Relaxed structures from a DFT study of interstitial H near the interface of orthorhombic Hf0.5Zr0.5O2(100) on amorphous Al2O3

They can include metastable forms and reference structures, such as a clean host or a free molecule. Learned potentials proposed many of the starting structures, and made any amorphous part.

A periodic cell (Al108HHf50O362Zr50, charge -2, net moment 1 μB), relaxed in HSE06:
571
Lattice="11.3553 11.343 0 -11.2586 11.343 0 0 0 24.4208" pbc="T T T"
O -7.691 8.176 0.123
O 3.615 8.175 0.116
O -3.76 8.661 0.096
O 7.545 8.662 0.102
O -6.83 10.78 0.095
O 4.476 10.781 0.092
O -5.059 12.947 0.1
O 6.249 12.947 0.095
O -4.15 15.314 0.064
O 7.158 15.315 0.061
O 1.38 3.394 0.163
O -2.677 6.103 0.172
O 1.429 14.736 0.168
O -6.561 15.839 0.231
O 4.747 15.841 0.228
O -2.627 17.444 0.179
O -1.235 10.068 0.389
O 10.076 10.067 0.397
O -0.173 6.457 0.509
O -9.502 10.994 0.517
O 1.802 10.993 0.51
O -2.303 13.529 0.481
O 9.008 13.529 0.48
O -0.122 17.799 0.515
Zr -4.907 11.125 0.956
Zr 6.403 11.124 0.955
Zr 4.144 6.388 1.059
Zr -9.351 12.988 1.136
Zr 1.957 12.983 1.135
Zr 4.193 17.73 1.061
Zr -2.44 4.252 1.155
Zr -0.207 8.307 1.232
Zr -2.395 15.594 1.16
Zr -0.159 19.649 1.237
Hf 1.076 5.067 1.419
Hf 1.125 16.409 1.423
Hf -3.751 7.216 1.508
Hf -8.065 9.738 1.468
Hf 3.244 9.737 1.46
Hf -5.723 14.395 1.472
Hf 5.585 14.394 1.466
Hf -3.705 18.557 1.511
Hf -1.398 11.964 1.553
Hf 9.911 11.962 1.554
O -7.485 13.18 1.799
O 3.822 13.184 1.794
O -3.16 10.964 1.955
O 8.149 10.966 1.952
O -0.658 4.049 2.069
O 1.534 8.618 2.067
O -0.613 15.395 2.075
O 1.58 19.965 2.078
O -5.382 6.193 2.235
O 5.923 6.191 2.24
O -1.861 7.932 2.42
O -1.812 19.273 2.421
O 0.412 1.15 2.485
O 2.793 5.655 2.52
O -6.225 10.228 2.464
O 5.082 10.227 2.458
O 0.457 12.498 2.486
O 2.842 16.998 2.521
O -3.957 14.767 2.569
O 7.351 14.766 2.562
O -7.458 8.016 2.742
O 3.851 8.013 2.73
O -5.213 12.574 2.711
O 6.095 12.573 2.702
O 1.624 3.412 2.785
O -2.944 5.677 2.796
O 1.668 14.758 2.79
O -2.897 17.021 2.805
O -0.764 10.31 2.868
O -0.718 21.652 2.882
O 0.375 6.428 3.081
O -4.211 8.56 3.096
O 7.095 8.559 3.093
O -8.663 10.961 3.114
O 2.642 10.969 3.098
O 0.423 17.772 3.089
O -1.871 13.132 3.203
O 9.441 13.134 3.199
O -6.382 15.308 3.216
O 4.926 15.31 3.209
Zr -2.516 9.668 3.714
Zr 8.789 9.659 3.718
Zr -6.918 11.987 3.736
Zr 4.392 11.987 3.729
Zr -0.159 2.895 3.781
Zr 2.108 7.442 3.79
Zr -0.116 14.245 3.786
Zr 2.153 18.786 3.798
Zr -4.718 5.14 3.868
Zr -4.673 16.487 3.876
Hf 3.071 4.096 4.123
Hf -1.423 6.379 4.08
Hf -5.979 8.66 4.094
Hf 5.326 8.659 4.09
Hf -10.508 10.9 4.112
Hf 0.8 10.911 4.098
Hf -3.704 13.201 4.087
Hf 7.607 13.195 4.08
Hf 3.121 15.439 4.118
Hf -1.376 17.723 4.09
O 0.942 8.876 4.634
O -3.58 11.132 4.626
O 7.734 11.13 4.619
O -8.067 13.378 4.629
O 3.24 13.381 4.62
O -1.287 4.35 4.657
O -5.85 6.631 4.704
O 5.454 6.63 4.713
O -1.242 15.694 4.668
O 1.003 20.213 4.66
O 0.152 1.29 5.118
O 2.411 5.84 5.117
O -2.092 8.114 5.085
O -6.613 10.402 5.115
O 4.693 10.401 5.099
O 0.194 12.639 5.118
O 2.463 17.181 5.12
O -2.041 19.457 5.088
O -4.326 14.894 5.189
O 6.991 14.89 5.176
O 1.321 3.551 5.405
O -3.202 5.84 5.381
O -7.743 8.133 5.391
O 3.554 8.137 5.369
O -0.933 10.384 5.433
O -5.448 12.653 5.38
O 5.859 12.653 5.365
O 1.371 14.898 5.412
O -3.157 17.185 5.391
O -0.866 21.716 5.455
O -0.173 6.591 5.795
O -4.673 8.876 5.797
O 6.629 8.872 5.79
O -9.202 11.105 5.826
O 2.101 11.111 5.807
O -2.417 13.395 5.821
O 8.892 13.378 5.817
O -6.915 15.657 5.841
O 4.407 15.663 5.83
O -0.122 17.93 5.808
Zr -2.553 4.089 6.416
Zr 4.217 6.39 6.424
Zr -0.304 8.651 6.401
Zr -4.802 10.914 6.4
Zr 6.512 10.915 6.399
Zr -9.313 13.137 6.417
Zr 2.008 13.134 6.412
Zr -2.515 15.442 6.428
Zr 4.28 17.719 6.416
Zr -0.268 19.982 6.433
Hf 0.955 5.146 6.723
Hf -3.542 7.435 6.721
Hf 3.266 9.713 6.748
Hf -1.282 11.974 6.728
Hf 10.01 11.952 6.744
Hf 5.546 14.23 6.747
Hf 1.015 16.496 6.731
Hf -3.521 18.777 6.736
Hf -8.054 9.708 6.756
Hf -5.776 14.234 6.756
O -0.724 3.982 7.285
O -5.227 6.288 7.257
O 6.068 6.255 7.265
O 1.524 8.619 7.274
O 8.307 10.816 7.304
O -3.005 10.853 7.313
O -7.481 13.076 7.306
O 3.833 13.096 7.295
O -0.682 15.358 7.308
O 1.576 19.96 7.312
O 0.452 1.107 7.717
O 2.72 5.685 7.698
O 0.499 12.487 7.72
O 7.313 14.786 7.746
O 2.782 17.031 7.7
O -1.781 7.981 7.761
O -6.258 10.219 7.795
O 5.042 10.253 7.763
O -4.005 14.773 7.765
O -1.756 19.287 7.756
O -2.854 5.695 7.987
O -7.41 7.972 8.014
O 3.904 7.98 7.988
O -0.681 10.25 8.016
O -5.123 12.513 8.045
O 6.209 12.523 8.018
O -2.825 17.017 8.004
O 1.611 3.396 8.059
O 1.66 14.757 8.057
O -0.642 21.542 8.06
O 0.346 6.278 8.419
O 0.439 17.66 8.444
O -4.133 8.537 8.454
O 7.123 8.518 8.46
O -8.616 10.83 8.5
O 2.676 10.841 8.461
O -1.856 13.135 8.478
O 9.46 13.144 8.461
O -6.358 15.342 8.494
O 4.958 15.345 8.485
Zr -4.666 5.168 9.018
Zr 2.072 7.386 8.981
Zr 4.469 11.924 9.047
Zr -4.638 16.505 9.028
Zr 2.181 18.728 9.019
Zr -0.194 2.867 9.056
Zr -2.445 9.732 9.089
Zr -6.868 11.933 9.061
Zr -0.135 14.21 9.056
Zr 8.778 9.697 9.15
Hf -10.493 10.803 9.295
Hf 0.835 10.814 9.297
Hf 3.105 4.004 9.401
Hf -1.423 6.415 9.365
Hf -5.908 8.585 9.418
Hf -3.649 13.201 9.429
Hf 7.672 13.209 9.422
Hf 3.163 15.331 9.387
Hf -1.362 17.726 9.355
Hf 5.352 8.575 9.495
O -5.908 6.549 9.834
O 5.338 6.551 9.845
O 0.775 8.811 9.823
O 7.765 11.228 9.936
O 3.239 13.297 9.932
O 1.017 20.154 9.935
O -1.219 4.386 9.977
O -3.597 11.178 9.976
O -8.04 13.316 9.96
O -1.179 15.707 9.996
O 2.394 5.695 10.238
O 2.514 17.076 10.24
O 0.226 1.186 10.273
O 0.245 12.544 10.295
O -4.222 14.944 10.347
O 7.114 14.961 10.334
O -2.02 8.139 10.426
O -1.888 19.433 10.41
O -6.556 10.346 10.514
O 4.679 10.335 10.452
O -3.222 5.9 10.552
O 3.136 8.053 10.574
O -1.02 10.461 10.642
O -3.186 17.231 10.557
O 1.31 3.456 10.726
O -7.759 8.061 10.677
O 10.322 10.428 10.661
O -5.511 12.709 10.726
O 5.779 12.75 10.682
O 1.374 14.815 10.719
O -4.533 8.907 11.023
O 6.983 8.956 10.97
O -0.178 6.631 11.167
O -9.178 10.918 11.203
O 2.078 10.888 11.162
O -2.368 13.371 11.167
O 8.987 13.397 11.152
O -6.881 15.633 11.233
O 4.417 15.59 11.219
O -0.096 17.941 11.178
H 4.98 8.328 11.454
Zr -9.394 12.891 11.538
Zr 1.937 12.852 11.525
Zr 4.12 6.434 11.603
Zr -0.222 8.774 11.642
Zr 4.168 17.615 11.643
Zr -2.651 4.167 11.655
Zr -4.789 10.883 11.71
Zr 6.503 10.876 11.712
Zr -2.616 15.506 11.664
Zr -0.176 20.099 11.657
Hf 0.852 5.086 11.852
Hf 0.878 16.388 11.89
Hf -3.421 7.43 11.965
Hf -3.361 18.749 11.987
Hf -7.909 9.542 12.123
Hf 3.515 9.495 12.085
Hf 10.037 11.944 12.202
Hf -1.241 11.96 12.176
Hf -5.947 14.132 12.217
Hf 5.385 14.055 12.222
O 6.006 6.747 12.413
O -5.391 6.839 12.351
O -0.817 4.156 12.631
O -0.776 15.453 12.637
O 2.38 5.943 12.73
O -2.869 10.695 12.716
O 2.426 17.268 12.745
O 1.49 8.532 12.81
O 8.497 10.717 12.795
O -7.847 13.341 12.753
O 3.448 13.351 12.752
O 1.578 19.873 12.8
O 0.388 1.649 12.935
O 0.444 12.987 12.929
O 7.159 14.752 12.949
O -4.158 14.749 12.964
O -2.965 5.725 13.104
O -1.624 8.104 13.123
O -0.182 10.37 13.114
O -2.843 17.036 13.126
O -1.552 19.438 13.133
O -0.097 21.702 13.113
O -6.096 9.806 13.199
O -5.142 12.27 13.218
O 6.109 12.329 13.229
O 3.839 7.699 13.424
O 5.295 9.756 13.363
O -7.475 7.71 13.451
O -3.909 8.263 13.838
O -1.876 2.017 13.894
Al -0.334 3.011 13.923
O 1.38 3.879 13.929
Al -5.666 7.802 13.899
Al 5.665 7.811 13.918
O 7.446 8.198 13.898
O -8.425 10.443 13.914
O 2.918 10.429 13.868
O -1.831 13.335 13.906
Al -0.283 14.327 13.941
O 1.419 15.224 13.93
Al 2.112 7.173 14.04
Al -2.621 9.516 14.075
Al 8.681 9.504 14.11
O 4.455 15.161 14.146
Al 2.17 18.509 14.053
Al 2.894 2.902 14.194
Al 1.246 9.914 14.158
Al 2.942 14.254 14.189
O -6.836 15.129 14.155
Al 1.264 21.255 14.203
Al 7.948 14.065 14.348
Al -3.347 14.08 14.359
O 0.32 6.388 14.482
O 0.374 17.722 14.478
Al -3.619 5.741 14.738
Al -1.127 7.361 14.727
Al -3.556 17.096 14.741
Al -1.077 18.691 14.737
O -5.368 6.088 14.803
O 5.955 6.063 14.835
Al 6.444 11.628 14.801
Al -4.848 11.673 14.838
Al -7.074 9.945 15.007
Al 4.252 9.927 15.002
Al 4.49 5.172 15.203
Al 4.528 16.526 15.207
O 1.609 8.431 15.292
O 7.771 10.519 15.298
O -3.512 10.555 15.27
O 1.644 19.769 15.3
O -3.232 4.136 15.412
Al 0.971 4.975 15.4
O 2.77 5.819 15.368
O -1.271 9.053 15.406
O -3.17 15.486 15.422
Al 1.016 16.312 15.409
O 2.812 17.168 15.379
O -1.212 20.385 15.417
O -6.015 8.527 15.501
O 5.25 8.458 15.545
O 7.079 13.104 15.482
O -4.248 13.151 15.501
O -0.506 3.892 15.578
O 0.807 10.968 15.623
O -8.888 13.419 15.553
O 2.418 13.438 15.554
O -0.451 15.222 15.587
O -2.379 6.598 15.733
O -10.521 10.963 15.655
O -6.223 11.313 15.815
O 5.093 11.304 15.829
O -2.309 17.925 15.761
O -8.048 9.925 16.533
O 3.257 9.936 16.529
Al -9.581 12.23 16.511
Al 1.744 12.225 16.499
Al -1.944 3.996 16.638
Al -0.263 9.958 16.568
Al -1.888 15.348 16.647
Al -0.235 21.293 16.598
Al 2.231 8.639 16.945
O 4.453 4.887 16.962
Al 6.13 8.129 17.026
Al -5.167 8.151 17.002
Al -3.067 10.303 16.957
Al 8.214 10.294 16.983
O 4.505 16.246 16.962
Al 2.268 19.981 16.956
O 1.171 5.226 17.226
Al -3.913 13.33 17.192
Al 7.386 13.316 17.171
O 1.216 16.569 17.234
O -2.217 2.331 17.255
O -3.433 8.632 17.335
O -2.163 13.678 17.26
O -4.647 6.464 17.437
O 7.87 8.617 17.358
O -1.461 10.907 17.434
Al 2.926 5.66 17.467
O 9.827 10.899 17.455
Al -6.951 10.994 17.495
Al 4.365 10.992 17.492
Al 2.972 17.004 17.475
O -4.595 17.793 17.466
Al -2.739 6.876 17.664
O 0.55 12.726 17.739
Al -2.69 18.213 17.681
O 0.491 1.385 17.752
O 3.088 7.378 17.788
O 0.727 9.159 17.807
O -3.92 11.638 17.77
O 7.381 11.641 17.787
O 3.134 18.722 17.789
O 0.773 20.5 17.824
O -5.95 9.412 17.941
O 5.363 9.414 17.949
O -8.462 11.959 17.864
O 2.857 11.968 17.861
O -4.797 14.56 17.906
O 6.51 14.564 17.866
Al -5.312 16.193 17.917
Al 6.005 16.197 17.905
O -2.322 5.074 17.985
O -2.259 16.413 18.004
Al -1.179 1.215 18.165
Al -1.117 12.558 18.16
O -0.973 7.14 18.265
O -0.924 18.483 18.285
Al 0.22 5.841 18.598
Al 0.265 17.181 18.61
O 5.118 11.645 19.008
O -6.186 11.653 18.995
Al -9.609 12.41 19.179
Al 1.704 12.412 19.17
O 3.101 5.334 19.3
Al 0.049 8.331 19.303
O 3.153 16.677 19.304
Al 0.098 19.668 19.321
O 1.21 6.988 19.5
Al -4.365 11.439 19.476
Al 6.937 11.443 19.488
O 1.263 18.326 19.507
Al -6.312 9.201 19.62
Al 4.995 9.209 19.625
O -3.323 6.802 19.729
O -5.398 16.273 19.686
O 5.919 16.273 19.673
O -3.272 18.14 19.742
O -1.134 2.074 19.756
O 1.666 2.823 19.759
O -0.461 4.708 19.766
Al 3.053 7.232 19.759
O -1.081 13.414 19.755
O 1.715 14.166 19.756
O -0.408 16.051 19.783
Al 3.102 18.573 19.766
O -6.317 7.464 19.877
O 4.99 7.469 19.878
O -8.085 9.188 19.851
O 3.22 9.189 19.85
Al -2.268 5.129 19.953
O -10.775 11.177 19.997
O 0.532 11.178 19.984
Al -2.217 16.469 19.967
O -1.469 8.894 20.14
O -2.526 11.481 20.091
O 8.778 11.484 20.104
Al 3.04 3.873 20.249
O -1.419 20.237 20.155
O -3.184 3.687 20.319
Al -4.995 6.451 20.346
Al 6.31 6.452 20.35
O -6.819 14.174 20.345
O 4.488 14.178 20.346
O -3.134 15.026 20.324
Al 3.086 15.216 20.251
Al 0.061 3.169 20.4
O -4.919 10.016 20.369
O 6.393 10.015 20.378
Al -6.808 12.417 20.444
Al 4.494 12.42 20.448
O -4.468 12.968 20.37
O 6.836 12.976 20.373
Al 0.112 14.507 20.405
O -8.488 11.871 20.51
O 2.815 11.875 20.511
Al -4.985 14.717 20.487
Al 6.32 14.721 20.491
Al -2.675 13.29 20.643
Al 8.629 13.295 20.644
Al -1.064 10.585 20.667
Al 10.239 10.588 20.676
Al -9.25 10.229 20.756
Al 2.055 10.232 20.751
O 0.826 8.933 20.977
O 0.88 20.271 20.985
Al -2.397 7.692 21.147
Al -2.349 19.031 21.156
O -1.981 5.985 21.564
O -1.932 17.325 21.577
O 3.038 7.164 21.815
O 3.09 18.506 21.819
O 2.494 4.289 21.939
O 2.54 15.632 21.941
O -3.564 8.711 22.033
O 7.745 8.706 22.041
O -6.265 11.641 21.975
O 5.04 11.643 21.976
O 0.193 2.746 22.116
O -4.884 6.256 22.084
Al -4.995 10.299 22.12
Al 6.31 10.3 22.126
O 0.242 14.087 22.119
O -4.84 17.598 22.089
O -5.023 14.867 22.299
O 6.283 14.872 22.299
O 0.467 6.354 22.448
Al 0.268 8.112 22.414
O -8.522 10.087 22.425
O 2.782 10.088 22.421
O -1.011 10.556 22.42
O 10.297 10.552 22.428
O -2.53 13.402 22.409
O 8.776 13.406 22.409
Al 0.316 19.456 22.423
O 0.516 17.698 22.454
O -6.009 8.888 22.57
O 5.297 8.888 22.571
Al 2.124 5.899 22.652
Al 2.173 17.242 22.655
Al -7.711 8.546 22.815
Al 3.594 8.546 22.808
Al 1.768 2.973 22.913
O -1.444 7.979 22.895
Al 1.816 14.317 22.917
O -1.394 19.32 22.908
Al -4.708 7.779 23.115
Al 6.597 7.778 23.119
Al -7.629 11.481 23.109
Al 3.674 11.481 23.108
Al -1.248 5.996 23.296
Al -1.198 17.338 23.304
Al -1.135 2.467 23.425
Al -2.467 9.575 23.412
Al 8.84 9.572 23.419
O -3.892 10.86 23.408
O 7.416 10.859 23.41
O -8.547 12.94 23.386
O 2.759 12.94 23.386
Al -3.959 13.846 23.415
Al -1.088 13.81 23.427
Al 7.347 13.848 23.414
Al -5.205 16.327 23.417
Al 6.103 16.332 23.417
O -1.275 4.222 23.781
O 0.803 8.934 23.84
Al 0.232 10.673 23.831
O -1.225 15.563 23.787
O 0.857 20.277 23.848
Al 0.285 22.015 23.837
O -0.184 1.093 24.239
O -0.139 12.436 24.24
O -5.387 6.687 24.337
O 5.922 6.685 24.343
O 2.424 5.827 24.378
O 2.472 17.17 24.381
